Computed values

Ti3Pt2Ga4 [C2/m]
functional: DFT-r2SCAN
Ti 3d PDOS at EF (states/eV/Ti atom): 0.73
Pt 5d PDOS at EF (states/eV/Pt atom): 0.17
Ga 4s PDOS at EF (states/eV/Ga atom): 0.013
Ga 4p PDOS at EF (states/eV/Ga atom): 0.094